Simulation summary

A (001)-oriented surface of Co5Ni2 [C2/m, #12] (10.8 Å slab) was studied in vdW-DF2, where its work function equals 4.7 eV.
The (010) surface of Sc4BBr3Cl2 [C2/m] (3.6 Å film) was studied in r2SCAN meta-GGA, where its E_vac − E_CBM equals 2.7 eV.